formula	space group	method	remark	result
Rh3PtGa4	I4/mmm	r2SCAN meta-GGA	-	D(E_F) with spin-orbit interaction 0.56 per eV per atom
Ba6Bi2PN	P2_1/c	HSE06 hybrid DFT	-	calculated smallest direct gap 1.19 eV; calculated SOC-corrected band gap 1.11 eV; calculated minimum vertical band gap in the presence of SOC 1.11 eV
Ti2Au3	P4/nmm	r2SCAN meta-GGA	-	ΔH_f -0.48 eV per atom
Ce4CS3	P2/c	r2SCAN meta-GGA	-	n(Ce 5d) per atom summed over filled states 2.0; n(Ce 4f) per atom summed over filled states 1.2; normalized first moment of the occupied Ce 4f projected density of states about E_F -0.47 eV; n(C 2p) per atom summed over filled states 3.1; normalized first moment of the occupied C 2p projected density of states about E_F -1.73 eV; n(S 3p) per atom summed over filled states 4.5
Cs3PuO4(OH)2·H2O	P21/c	HSE06 hybrid DFT	-	calculated band-gap energy 3.76 eV
CoZnIn	Pmmm	r2SCAN meta-GGA	-	logarithmic volume derivative of the magnetic moment 2.47; modulus of hydrostatic compression 91.2 GPa
LaRhTl	P-62m	r2SCAN meta-GGA	-	calculated SOC-corrected band gap 0.00 eV
MgAg2	I4/mmm	r2SCAN meta-GGA	-	ε_1 at 633 nm -19; imaginary permittivity ε″ at 633 nm 4.2
Ba2DyAg5S6	C2/m	r2SCAN meta-GGA	4f levels left out	calculated smallest direct gap 1.84 eV
ZrMnAl	Imma	r2SCAN meta-GGA	-	mean Bader atomic volume of zirconium 17.0 Å³; mean Bader atomic volume of manganese 18.5 Å³; mean Bader atomic volume of aluminum 16.6 Å³
MnRh5Pd2	I4/mmm	r2SCAN meta-GGA	-	ΔH_f -0.07 eV per atom
Lu2Ta2O7	Fd-3m	r2SCAN meta-GGA	-	C11 400 GPa; C12 131 GPa; C44 73.6 GPa